[GGA-PBE] orthorhombic Nb2WRuO8 in Cmm2, orthorhombic, +1% (001) biaxial strain: longest Ru–neighbour distance in the first coordination sphere = 2.085 angstrom, strain along the (001) plane normal = -0.839 %
[GGA-PBEsol] RuSe2 in Pnnm: longest Ru–neighbour distance in the first coordination sphere = 2.456 angstrom
[GGA-PBEsol] RuCoAl in Cmcm, +2% biaxial strain in the (001) plane: longest Ru–neighbour distance in the first coordination sphere = 2.989 angstrom, strain along the (001) plane normal = -1.272 %
[GGA-PBEsol] Ta2Ru2IrCo3 in C2/m, +1.5% biaxial strain in the (001) plane: longest Ru–neighbour distance in the first coordination sphere = 2.703 angstrom, strain along the (001) plane normal = -0.845 %
[GGA-PBEsol] orthorhombic RuOS in Pmn21, orthorhombic, -0.8% (001) biaxial strain: longest Ru–neighbour distance in the first coordination sphere = 2.270 angstrom, strain along the (001) plane normal = 0.729 %
[r²SCAN] monoclinic Ru4PdNi3Si4 in Pm, monoclinic, uniaxial strain ε = -1% along [010]: longest Ru–neighbour distance in the first coordination sphere = 2.952 angstrom, mean transverse normal strain = 0.406 %
[GGA-PBE] orthorhombic TiRuIr2O8 in Pmmm, orthorhombic, +2% (001) biaxial strain: longest Ru–neighbour distance in the first coordination sphere = 2.008 angstrom, strain along the (001) plane normal = -0.975 %
[GGA-PBE] Ru5Rh in Pmm2: longest Ru–neighbour distance in the first coordination sphere = 2.731 angstrom
[GGA-PBE] RuB4 in Pnnm, at 4 GPa: longest Ru–neighbour distance in the first coordination sphere = 2.346 angstrom, volume change = -1.517 %
[GGA-PBEsol] orthorhombic RuNi3 in Pmmn, orthorhombic: longest Ru–neighbour distance in the first coordination sphere = 2.517 angstrom
[GGA-PBEsol] marcasite-type ruthenium diantimonide in Pnnm, orthorhombic, -1.5% (100) biaxial strain: longest Ru–neighbour distance in the first coordination sphere = 2.638 angstrom, strain along the (100) plane normal = 1.086 %
[GGA-PBEsol] orthorhombic RuCuAl2 in Cmmm, orthorhombic, -1.5% (100) biaxial strain: longest Ru–neighbour distance in the first coordination sphere = 3.008 angstrom, strain along the (100) plane normal = 1.990 %
[GGA-PBE] monoclinic RuCoIr2Si8 in P2/m, monoclinic, uniaxial strain ε = -3% along [010]: longest Ru–neighbour distance in the first coordination sphere = 2.514 angstrom, mean transverse normal strain = 1.262 %
[GGA-PBEsol] Ru5Cu2Al3 in P2/m, at 20 GPa: longest Ru–neighbour distance in the first coordination sphere = 2.904 angstrom, volume change = -7.151 %
[rVV10] orthorhombic Ru2Cl3Br3 in Amm2, orthorhombic, +0.8% (001) biaxial strain: longest Ru–neighbour distance in the first coordination sphere = 2.523 angstrom, strain along the (001) plane normal = -0.545 %
[r²SCAN] C54 RuAl2, uniaxial strain ε = -2% along [100]: longest Ru–neighbour distance in the first coordination sphere = 2.676 angstrom, mean transverse normal strain = 0.422 %
[GGA-PBE] orthorhombic Sr3TiRu2O9 in Cmmm, orthorhombic, uniaxial strain ε = +2.25% along [100]: longest Ru–neighbour distance in the first coordination sphere = 2.003 angstrom, mean transverse normal strain = -0.673 %
[GGA-PBE] Hf3Ru2CoAs3 in Amm2, -0.75% biaxial strain in the (001) plane: longest Ru–neighbour distance in the first coordination sphere = 3.058 angstrom, strain along the (001) plane normal = 0.733 %
[GGA-PBEsol] orthorhombic RuAg in Cmmm, orthorhombic, 3 GPa: longest Ru–neighbour distance in the first coordination sphere = 2.755 angstrom, volume change = -1.486 %
[GGA-PBEsol] orthorhombic Ru3Ir in Imm2, orthorhombic, +1.6% (100) biaxial strain: longest Ru–neighbour distance in the first coordination sphere = 2.728 angstrom, strain along the (100) plane normal = -0.921 %
[r²SCAN] orthorhombic ruthenium diboride, +1.6% (001) biaxial strain: longest Ru–neighbour distance in the first coordination sphere = 2.270 angstrom, strain along the (001) plane normal = -0.627 %
[GGA-PBE] orthorhombic NbRu3O8 in Cmmm, orthorhombic, 6 GPa: longest Ru–neighbour distance in the first coordination sphere = 2.017 angstrom, volume change = -2.313 %
[GGA-PBEsol] marcasite-type RuAs2 in Pnnm, at 8 GPa: longest Ru–neighbour distance in the first coordination sphere = 2.440 angstrom, volume change = -4.222 %
[GGA-PBEsol] orthorhombic SrPbRu2O6 in Amm2, orthorhombic, +0.8% (001) biaxial strain: longest Ru–neighbour distance in the first coordination sphere = 2.048 angstrom, strain along the (001) plane normal = -0.853 %